Within r2SCAN+rVV10, an isolated sheet of VPt3S4Se4 (remark: doubtful) is found to have an electron affinity χ of 5.3 eV.
Within N12, Lu substituting for Sc in a sheet of ScOBr (1 in 8) is found to have an electron affinity χ of 3.9 eV.
Within DFT-PBEsol, the (11-20) surface plane of trigonal Ti2SnO6 [P-31m] (t_film = 10.0 Å) is found to have an electron affinity χ of 5.2 eV.
The (101) surface plane of tetragonal MgB2S4 [I4/m] (t_film = 12.3 Å) was studied in HISS, where its electron affinity χ equals 3.3 eV.
The (110) surface plane of monoclinic Ag2Cu3F8 [C2/m] (t_film = 5.1 Å) was studied in DFT-HSE06, where its electron affinity χ equals 4.0 eV.
Within DFT-PBEsol, the (11-20) surface plane of trigonal ordered Sc0.5In0.5N [P3m1] (t_film = 5.3 Å) is found to have an electron affinity χ of 3.7 eV.
Within HSE12s, the (010) surface plane of orthorhombic CrMnSb2O8 [Cmmm] (t_film = 9.9 Å) (remark: not the ground state) is found to have an electron affinity χ of 5.3 eV.
Within DFT-HSE06, the (110) surface of PtAgO2 [C2/m] (8.8 Å film) is found to have an electron affinity χ of 5.7 eV.
The (11-20) surface plane of rhombohedral Lu2Te3 [R-3] (t_film = 7.3 Å) was studied in DFT-PBEsol, where its electron affinity χ equals 4.0 eV.
Within DFT-r2SCAN, the (010) surface plane of honeycomb layered Na3SbCo2O6 (t_film = 9.1 Å) is found to have an electron affinity χ of 2.5 eV.
Within WC, the (010) surface plane of monoclinic Hg2Zn2S3Se [Cm] (t_film = 8.0 Å) is found to have an electron affinity χ of 4.0 eV.
The (010) surface plane of monoclinic Ba2PdPH [P21/m] (t_film = 4.4 Å) was studied in EV93, where its electron affinity χ equals 1.3 eV.